DFT results

silicon (Si), Bi(Si)-S(Si) pair, charge 0, spin 1/2, about Cs symmetry, nucleus: Si with 4 Si at 2.36 to 2.37 Å, 5.85 Å from the atom with the most spin, mean of 2 alike by PBEsol on HSE06 geometries (remark: probably depends on the cell's size; the isotropic part lacks core polarization) → ²⁹Si a_iso -20.8 MHz, anisotropic part b of the silicon-29 hyperfine interaction (where A∥ = a + 2b) -0.40 MHz
4H-silicon carbide, Au(Si), 4H polytype, charge -1, spin 1, on the hexagonal site of Si, about Cs symmetry, nucleus: Si with 4 C at 1.82 to 1.89 Å, 3.16 Å from the atom with the most spin by PBEsol on HSE06 geometries (remark: the ground state is unsure; the isotropic part lacks core polarization) → ²⁹Si a_iso 5.30 MHz, anisotropic part b of the silicon-29 hyperfine interaction (where A∥ = a + 2b) 0.14 MHz
zinc-blende Si0.5Ge0.5, vanadium interstitial, an ordered alloy, charge +1, spin 2, about Td symmetry, nucleus: Si with 4 Ge at 2.38 to 2.46 Å and 1 V at 2.51 Å, 2.51 Å from the atom with the most spin, mean of 4 alike by r2SCAN on HSE06 geometries (remark: the ground state is unsure; a mean over unlike nuclei or directions; the isotropic part lacks core polarization) → ²⁹Si a_iso 10.2 MHz, anisotropic part b of the silicon-29 hyperfine interaction (where A∥ = a + 2b) 0.31 MHz
h-boron nitride (P6_3/mmc, No. 194), Be(B)-Si(B) pair, at the measured lattice, charge -1, spin 1/2, about C1 symmetry, nucleus: Si with 3 N at 1.66 to 1.70 Å, part of the defect and with the most spin by r2SCAN on HSE06 geometries (remark: this charge is never the stable one; the isotropic part lacks core polarization) → ²⁹Si a_iso -713 MHz, anisotropic part b of the silicon-29 hyperfine interaction (where A∥ = a + 2b) -57.4 MHz
α-quartz silica, Re(Si), charge +1, spin 1, about C2 symmetry, nucleus: Si with 4 O at 1.60 to 1.66 Å, 3.21 Å from the atom with the most spin, mean of 2 alike by DD-PBE0 on HSE06 geometries (remark: the isotropic part lacks core polarization) → ²⁹Si a_iso -9.35 MHz, anisotropic part b of the silicon-29 hyperfine interaction (where A∥ = a + 2b) -1.19 MHz
β-Si3N4 (P63/m), B on Si's site next to Si on N's site, charge +1, spin 1/2, on the N site with 3 Si at a mean 1.73 Å, about C1 symmetry, nucleus: Si with 3 N at 1.70 to 1.73 Å and 1 Si at 2.21 Å, 2.21 Å from the atom with the most spin by r2SCAN on HSE06 geometries (remark: the isotropic part lacks core polarization) → ²⁹Si a_iso -24.8 MHz, anisotropic part b of the silicon-29 hyperfine interaction (where A∥ = a + 2b) -3.35 MHz
sinoite (disilicon dinitride oxide), Sc(Si), charge 0, spin 1/2, about C1 symmetry, nucleus: Si with 1 O at 1.61 Å and 3 N at 1.71 to 1.75 Å, 1.75 Å from the atom with the most spin by r2SCAN on HSE06 geometries (remark: the isotropic part lacks core polarization) → ²⁹Si a_iso 27.0 MHz, anisotropic part b of the silicon-29 hyperfine interaction (where A∥ = a + 2b) 0.11 MHz
zircon-type hafnium silicate, F(O)-Y(Hf) pair, charge -1, spin 1/2, about Cs symmetry, nucleus: Si with 4 O at 1.64 to 1.68 Å, 2.89 Å from the atom with the most spin by r2SCAN on HSE06 geometries (remark: this charge is never the stable one; the isotropic part lacks core polarization) → ²⁹Si a_iso -28.6 MHz, anisotropic part b of the silicon-29 hyperfine interaction (where A∥ = a + 2b) -8.13 MHz
ZrSiO4 (I41/amd), vacancy of O next to a vacancy of O, charge +1, spin 1/2, about C2v symmetry, nucleus: Si with 2 O at 1.65 Å, with the most spin by PBEsol on HSE06 geometries (remark: the isotropic part lacks core polarization) → ²⁹Si a_iso 44.2 MHz, anisotropic part b of the silicon-29 hyperfine interaction (where A∥ = a + 2b) -29.4 MHz
alpha-alumina, C(O)-Si(Al) pair, charge 0, spin 1/2, about C1 symmetry, nucleus: Si with 5 O at 1.79 to 1.99 Å and 1 C at 1.80 Å, part of the defect, 1.8 Å from the atom with the most spin by PBEsol on HSE06 geometries (remark: the isotropic part lacks core polarization) → ²⁹Si a_iso 41.4 MHz, anisotropic part b of the silicon-29 hyperfine interaction (where A∥ = a + 2b) -1.69 MHz